Simulation summary

crystal & symmetry & system & theory & remark & result & experimental value \\
\hline
TaNb6MoC4 & P3m1 & - & PET-OMAD-S (machine-learned potential) & - & lowest zone-center optical phonon frequency (negative if imaginary) 30.40 cm-1 & - \\
B2 HfRu & Pm-3m & +1.5% uniaxial strain along [111] & GGA-PBEsol & - & lowest zone-center optical phonon frequency (negative if imaginary) 163.8 cm-1 & - \\
NaLi2IrH6 & P-3m1 & - & DFT-LDA & - & lowest zone-center optical phonon frequency (negative if imaginary) -304.7 cm-1 & - \\
KGaOSe & Pmm2 & - & SevenNet-0 (machine-learned potential) & - & lowest zone-center optical phonon frequency (negative if imaginary) 50.44 cm-1 & - \\
rock-salt KBr & - & +3% [111] uniaxial strain, lateral dimensions fixed & GGA-PBEsol & - & lowest zone-center optical phonon frequency (negative if imaginary) 103.2 cm-1; ⟨ε_∞⟩ 2.579; static refractive index n(0) averaged over directions 1.606; optical birefringence (extraordinary minus ordinary) 0.003 & unstrained KBr (Fm-3m): electronic permittivity = 2.35 (squared refractive index extrapolated from visible to infinite wavelength); unstrained KBr (cubic, Fm-3m): refractive index = 1.559 (at 589 nm, 298 K) \\
InAlPSb & P3m1 & - & PET-OMat-S (machine-learned potential) & - & lowest zone-center optical phonon frequency (negative if imaginary) 46.62 cm-1 & - \\
RuPtCu2Al2 & Fmm2 & - & PET-OMAD-S (machine-learned potential) & - & lowest zone-center optical phonon frequency (negative if imaginary) -76.05 cm-1 & - \\
IrAlF6 & R-3 & - & r²SCAN & - & lowest zone-center optical phonon frequency (negative if imaginary) 171.5 cm-1 & - \\
CdMg4S2Se3 & I-4m2 & - & r²SCAN & - & lowest zone-center optical phonon frequency (negative if imaginary) 43.31 cm-1 & - \\
Ba3Sc2HfO9 & P-3m1 & - & SevenNet-0 (machine-learned potential) & - & lowest zone-center optical phonon frequency (negative if imaginary) 80.20 cm-1 & - \\
V2In2C & P6_3/mmc & - & PET-OMat-S (machine-learned potential) & - & lowest zone-center optical phonon frequency (negative if imaginary) 49.01 cm-1 & - \\
NiAs-type TiTe & - & - & HSE & - & lowest zone-center optical phonon frequency (negative if imaginary) 131.7 cm-1 & - \\
B4 MgSe & - & uniaxial strain ε = -2.25% along [1-100] & GGA-PBEsol & - & lowest zone-center optical phonon frequency (negative if imaginary) 51.80 cm-1; ⟨ε_∞⟩ 4.730; static refractive index n(0) averaged over directions 2.175 & unstrained MgSe (phase not stated): refractive index = 2.44 (at 589 nm); unstrained MgSe (rock-salt, Fm-3m): electronic permittivity = 5.95 \\
NbRuMo4 & Cmmm & - & GGA-PBEsol & - & lowest zone-center optical phonon frequency (negative if imaginary) 120.0 cm-1 & - \\
Li4AlGa3O8 & P1 & - & MACE-MPA-0 (machine-learned potential) & - & lowest zone-center optical phonon frequency (negative if imaginary) 133.7 cm-1 & - \\
ZrB12 & Fm-3m & -1.2% biaxial strain parallel to (111) & HSE & - & lowest zone-center optical phonon frequency (negative if imaginary) 190.5 cm-1 & - \\
Li4NI & P4/nmm & - & rev-vdW-DF2 & - & lowest zone-center optical phonon frequency (negative if imaginary) -208.4 cm-1 & - \\
CrSn3 & I4/mmm & - & GGA-PBEsol & - & lowest zone-center optical phonon frequency (negative if imaginary) 35.90 cm-1 & - \\
MnCd2Bi3S6 & C2/m & - & MACE-MPA-0 (machine-learned potential) & not the ground state & lowest zone-center optical phonon frequency (negative if imaginary) -29.18 cm-1 & - \\
Ni7Ga3 & C2/m & - & MACE-MPA-0 (machine-learned potential) & - & lowest zone-center optical phonon frequency (negative if imaginary) 90.49 cm-1 & - \\
K2NaTa3O9 & P-3m1 & - & MACE-MPA-0 (machine-learned potential) & - & lowest zone-center optical phonon frequency (negative if imaginary) -31.88 cm-1 & - \\
YPt2Ge2 & P4/nmm & under an applied pressure of 3 GPa & CHGNet 0.3.0 (machine-learned potential) & - & lowest zone-center optical phonon frequency (negative if imaginary) 11.48 cm-1 & - \\
TiCo4Cu & F-43m & - & r²SCAN & doubtful & lowest zone-center optical phonon frequency (negative if imaginary) 135.1 cm-1 & - \\
Co6ZrSi4 & P-6m2 & - & GFN1-xTB (tight binding) & - & lowest zone-center optical phonon frequency (negative if imaginary) 109.8 cm-1 & - \\